A two-dimensional structure of ReSSe in P-3m1, #164 (1 layer) was studied in DFT (LDA), where its N(E) within ~0.2 eV of EF equals 0.543 states/eV per atom.
Within DFT-PBE, the (11-20) surface plane of HfBaO2 in R3m, #160 (3.7 Å film) is found to have a N(E) within ~0.2 eV of EF of 0.673 states/eV per atom.
A (010) thin film of AgCa2Si (about 8 Å thick (on the ordered crystal's own axes), with Cd for the outermost Ag) was studied in PBE+rVV10L, where its N(E) within ~0.2 eV of EF equals 0.627 states/eV per atom.
Within DFT-r2SCAN, the (10-10) surface plane of VZrN2 in R-3m, #166 (4.5 Å film) is found to have a N(E) within ~0.2 eV of EF of 0.534 states/eV per atom.
Within DFT-PBE, the (110) surface plane of rock-salt cadmium(II) telluride (12.9 Å film) is found to have a N(E) within ~0.2 eV of EF of 0.311 states/eV per atom.
Within r2SCAN+rVV10, the (0001) surface plane of Fe2S3 (diiron trisulfide) in R-3c, #167 (9.1 Å film) (remark: doubtful) is found to have a N(E) within ~0.2 eV of EF of 1.023 states/eV per atom.
Within DFT-r2SCAN, the (10-10) surface of Pt2Si in P-62m (16.9 Å film) is found to have a N(E) within ~0.2 eV of EF of 0.216 states/eV per atom.
Within DFT-PBEsol, the (100) surface of TlInBi2 in Pmma (9.7 Å film) (remark: doubtful) is found to have a N(E) within ~0.2 eV of EF of 0.420 states/eV per atom.
Within DFT-PBE, the (001) surface plane of Cu3Co in Cmcm, #63 (3.5 Å film) is found to have a N(E) within ~0.2 eV of EF of 1.085 states/eV per atom, a degree of spin polarisation around EF of -68.66 % and a maximum spin magnetic moment on a single atom of 1.697 Bohr magnetons.
Within DFT-PBE, the (110) surface plane of Al2PtCo in P4/mmm, #123 (4.2 Å film) is found to have a N(E) within ~0.2 eV of EF of 0.756 states/eV per atom, a degree of spin polarisation around EF of -22.82 % and a maximum spin magnetic moment on a single atom of 0.677 Bohr magnetons.
The (100) surface plane of D023 zirconium trialuminide (10.0 Å film) was studied in BLYP, where its N(E) within ~0.2 eV of EF equals 0.418 states/eV per atom.
Within DFT-PBEsol, the (110) surface plane of Heusler SnMgNi2 (8.6 Å film) is found to have a N(E) within ~0.2 eV of EF of 0.556 states/eV per atom.
Within DFT-PBEsol, the (111) surface plane of YB6 (yttrium hexaboride) in Pm-3m, #221 (11.7 Å film) is found to have a N(E) within ~0.2 eV of EF of 0.118 states/eV per atom.
The (010) surface plane of NiFeB2 in Amm2, #38 (5.7 Å film) was studied in DFT-PBEsol, where its N(E) within ~0.2 eV of EF equals 0.532 states/eV per atom, its degree of spin polarisation around EF equals -23.79 % and its maximum spin magnetic moment on a single atom equals 1.907 Bohr magnetons.
The (010) surface plane of NiCoB in Ima2, #46 (9.8 Å film) was studied in DFT-r2SCAN, where its N(E) within ~0.2 eV of EF equals 0.600 states/eV per atom, its degree of spin polarisation around EF equals -51.14 % and its maximum spin magnetic moment on a single atom equals 1.650 Bohr magnetons.
The (100) surface plane of ordered W0.5Mo0.5Si2 in Cmmm, #65 (6.8 Å film) was studied in DFT-PBEsol, where its N(E) within ~0.2 eV of EF equals 0.668 states/eV per atom.
Within DFT (LDA), the (11-20) surface of CSi2 in P3m1 (8.0 Å film) is found to have a N(E) within ~0.2 eV of EF of 0.199 states/eV per atom.
Within DFT (LDA), the (100) surface plane of Mo3Nb2 in C2/m, #12 (13.0 Å film) is found to have a N(E) within ~0.2 eV of EF of 0.749 states/eV per atom.
Within WC, a (110) thin film of PtCo (about 11 Å thick, with Al for the outermost Pt) is found to have a N(E) within ~0.2 eV of EF of 1.308 states/eV per atom and a maximum spin magnetic moment on a single atom of 1.736 Bohr magnetons.
Within DFT-PBEsol, the (110) surface plane of B1 scandium monosulphide (9.1 Å film) is found to have a N(E) within ~0.2 eV of EF of 0.713 states/eV per atom.
Within vdW-DF-C09, MoGeSi in I4mm, #107 is found to have a N(E) within ~0.2 eV of EF of 0.125 states/eV per atom.
The (010) surface plane of CuAg2Sb in Pmn21, #31 (10.3 Å film) was studied in PBE+D3(BJ), where its N(E) within ~0.2 eV of EF equals 0.289 states/eV per atom.
The (10-10) surface of PtZnSn2 in P-3m1 (7.6 Å film) was studied in DFT-PBEsol, where its N(E) within ~0.2 eV of EF equals 0.610 states/eV per atom.
The (010) surface plane of ordered Ta0.25Nb0.75As0.25P0.75 in Cm, #8 (8.4 Å film) was studied in DFT-PBE, where its N(E) within ~0.2 eV of EF equals 0.636 states/eV per atom.